{"formula": "C11H16BrClNOPt", "sg": "P-1, no. 2", "xc": "r2SCAN+rVV10", "shortest H–C distance [Å]": 1.08, "shortest N–C distance [Å]": 1.33, "shortest C–O distance [Å]": 1.36, "shortest C–Br distance [Å]": 1.89, "shortest Pt–C distance [Å]": 2.01, "shortest Pt–Cl distance [Å]": 2.37}